Simulation summary

| Crystal | Symmetry | Case | Functional | Result | measured |
|---|---|---|---|---|---|
| BST50 | P4/mmm | - | HSE06 | theoretical band gap 3.3 eV | Ba0.5Sr0.5TiO3 (alloy, Pm-3m): optical gap = 3.05 eV (film, spin-coated at 5500 rpm on Si(100), annealed 850 C, reflectance Tauc plot) |
| silver manganese bromide (AgMnBr4) | P2_1/c | - | r2SCAN+rVV10 | energy of formation -0.8 eV/atom | - |
| Nb4AlC3 MAX phase | - | dilute limit of Te doping | r2SCAN | heat of solution of Te on C's site 6.15 eV; heat of solution of Te on C's site at saturation 6.85 eV; change of volume by one atom of Te on C's site 19.0 Å³ | - |
| magnesium mercury cadmium selenide (MgHg2Cd2Se5) | I-4m2 | - | HSE06 with spin-orbit coupling | excess of the least direct gap over the band gap by HSE06 with spin-orbit coupling 0.00 eV; narrowing of HSE06's band gap by spin-orbit coupling 0.12 eV | - |